Computed values

* NiB2S4O16 (C2/c): HSE06 max abs(m) in Ni atomic spheres 1.77 μB
* Pu3Sr5O12 (Amm2): r2SCAN+U average partial charge on strontium by Bader partitioning 1.60 e, average partial charge on plutonium by Bader partitioning 2.46 e, average partial charge on oxygen by Bader partitioning -1.28 e
* In12Bi3Sb (P4/mmm): r2SCAN+rVV10 CIE 1976 lightness 92, color coordinate a* 2, CIE b* 1, metric chroma C*ab 2
* CsSrVBr6 (P312): r2SCAN+U+rVV10 valence band edge splitting ΔEv between spin channels 0.47 eV, E_CBM(opposite spin) − E_CBM 1.25 eV
* CuNi3La6 (P2_1/m): r²SCAN average volume per atom 27.9 Å³ per atom
* Bi2Ni4Zr3Sb2 (I-42m): HSE06 calculated bandgap 0.60 eV
* Y4Au3Ga (Pmm2): r²SCAN n(Y 4d) per atom summed over filled states 2.0, EF-referenced center of mass of the occupied Y 4d partial DOS -2.22 eV, n(Au 5d) per atom summed over filled states 9.5, EF-referenced center of mass of the occupied Au 5d partial DOS -5.13 eV, n(Ga 4s) per atom summed over filled states 1.2, EF-referenced center of mass of the occupied Ga 4s partial DOS -6.21 eV
* IrRh3Th2Si4 (P-4m2): HSE06 calculated bandgap 0.00 eV
* TiCs2TeS2 (Cmcm): r2SCAN+rVV10 electron effective mass m* 1.10 mₑ
* La8As3Se4S (R-3m): r2SCAN+rVV10 imaginary part of the dielectric constant due to interband transitions at 3 eV 4.5, imaginary part of the dielectric constant due to interband transitions at 5 eV 6.6
* Bi25VO40 (C2): r²SCAN average QTAIM atomic volume of Bi 20.2 Å³, average QTAIM atomic volume of V 7.3 Å³, average QTAIM atomic volume of O 14.5 Å³
* InAg5 (Amm2): r²SCAN electronic density of states at the Fermi level N(EF) 0.24 per eV per atom